Crystal & Case & Theory & Remark & Result \\
\hline
alpha-quartz silicon dioxide & vacancy–carbon defect pair (V_{O}–C_{Si}), charge -1, spin 1/2, about C1 symmetry, nucleus: O with 1 C at 1.35 Å and 1 Si at 1.69 Å, 1.35 Å from the atom with the most spin & HSE & - & site-projected net spin of p character (PAW sphere) 0.068 electrons \\
hydroxylated monoclinic HfO2 (-111) facet with 2.3 terminal OH and 2.3 μ-OH groups per nm² & C atom (in C4H11HfN2; bonded to 2 H, N and Hf) of the adsorbed product of the step O-Hf(NMe2)3* → O-Hf(NMe2)(NMeCH2)* + HNMe2 (earlier: Hf(NMe2)4 binds at O-H and loses NMe2 as HNMe2), adsorbed at a surface density of 0.76 × 10¹⁴ per cm² & r2SCAN ΔSCF on r2SCAN+rVV10 geometries & not checked against measurements; the product may have lower forms & C 1s XPS chemical shift vs. C bonded to 3 H and one N in gaseous tetrakis(dimethylamido)hafnium -2.40 eV; initial-state contribution to the C 1s core-level shift relative to C bonded to 3 H and N in gas-phase Hf(NMe2)4 -0.64 eV; screening component of ΔE_B(C 1s) vs. C bound to 3 H and N in TDMAH vapor -1.76 eV \\
thermal atomic layer deposition of Ru on Ru(10-15) using RuCp2 and HCOOH & doses: 10 Pa for 2 s then 100 Pa for 10 s, with 5 s purges & a mean-field microkinetic model on r2SCAN+rVV10//rev-vdW-DF2 (worse than guessing on published processes) & this model missed its lab check; every site acts as a step edge in the model; the precursor already loosens a ligand as it lands; the model has no sink for the precursor's carbon, so any that stays limits growth; self-limited growth & net Ru atom uptake per ALD cycle at 400 °C 1.8 atoms/nm² \\
a-InGaZnO4 (low density, 5.24 g/cc) & O atom (bonded to 4 In; 3.81 Å from the defect) at an O vacancy holding one H (charge -1; as H on metal; the missing O was bonded to 1 In and 2 Zn; nearest metals Zn at 1.9 Å, In at 2.4 Å, Zn at 2.8 Å, Ga at 3.2 Å and Ga at 3.4 Å) & LAK on r2SCAN geometries & such values missed their lab check; a learned potential made the glass; metals trap two of the electrons, and in HSE06 such forms are almost never as stable as charge +1; the sign means little, as η is near 1 & NQCC C_Q for ¹⁷O 2.30 MHz \\